Calculated properties

Task: estimate the LDA result for a neutral S vacancy (site 1 of 3) in a sheet of Nb2RhS6 (45-atom cell).
Answer: D(E) averaged from about 0.4 eV below to about 0.4 eV above EF 0.359 states/eV per atom

Q: What does PBEsol give for Zr substituting for Hf (site 3 of 3) in Hf5TaC4N2 in P-3m1 (1 in 15)?
A: The substitution energy is 0.03 eV.

Task: estimate the r²SCAN result for neutral Ge_Si (next to 4 Ge) in Ge2 Si1 Sn1 in Pm (supercell of 32 atoms).
Answer: average outward displacement of the defect's nearest neighbors 0.045 Å and maximum atomic displacement in the host lattice 0.047 Å

Task: estimate the r²SCAN result for N1 Sc1 Zn1 Zr2 in P4/mmm.
Answer: lattice constant a 4.438 Å and unit-cell parameter c 4.357 Å

Q: What does r²SCAN give for neutral C_i in Al1 Mn1 Pd6 in P4/mmm (32-atom supercell, referenced to the pure elements)?
A: The formation energy is 1.22 eV.

Task: estimate the HISS result for Pt6Te7I in Cm (close pair).
Answer: D(E) averaged from about 0.4 eV below to about 0.4 eV above EF 0.243 states/eV per atom

Q: What does HISS give for the (010) face of Cd3 Se1 Te2 in Cc (13.5-Å-thick slab)?
A: The calculated VBM–CBM gap is 2.21 eV.

Task: estimate the HISS result for Ga1 Ge1 Y1 in P3m1.
Answer: D(E) averaged from about 0.2 eV below to about 0.2 eV above EF 0.140 states/eV per atom

Q: What does r2SCAN+D3(BJ) give for the (100) surface of AgSn in I4/m (10.6 Å film) (remark: doubtful: it includes the strain energy of another functional's geometry)?
A: The surface formation energy is 0.79 J/m2.

Q: What does r2SCAN+SOC give for the (110) face of La1 Pd1 Ru1 Y1 in F-43m (4.9-Å-thick slab)?
A: The work function φ is 2.99 eV.

Task: estimate the MS-PBEl result for the (110) face of As1 Ni3 S1 in Pmc21 (9.5-Å-thick slab) (remark: doubtful: it includes the strain energy of another functional's geometry).
Answer: surface formation energy 0.93 J/m2

Q: What does r2SCAN+rVV10 give for Ga_Ni in wolframite-type NiMoO4 (site fraction 1/4) (remark: not the ground state)?
A: The substitution energy is -1.32 eV.

Task: estimate the PET-OMat-S (machine-learned potential) result for the (001) surface of Ba5P4 in Cmce (16.7 Å film).
Answer: surface formation energy 0.33 J/m2

Q: What does r²SCAN give for Zr6V5BiC2 in R3m (far pair)?
A: The lattice constant a is 8.774 Å, the unit-cell parameter c is 21.36 Å and the shortest Bi···Bi pair distance d_min is 5.420 Å.

Q: What does LDA give for C1 N4 Ti5 in I4/mmm?
A: The D(E) averaged from about 0.4 eV below to about 0.4 eV above EF is 0.391 states/eV per atom.

Q: What does MGGAC give for S2 Sc3 Se1 in Immm?
A: The D(E) averaged from about 0.2 eV below to about 0.2 eV above EF is 0.520 states/eV per atom.